| compound | case | functional | shortest Sr–S interatomic distance [Å] | E_def of the sheet [eV] |
|---|---|---|---|---|
| one Sr atom on substrate-free monolayer 1H-MoS2 with an isolated O_S point defect in the top S sublayer | TS for passing through the sheet | r2SCAN+rVV10 | 2.57 | 8.14 |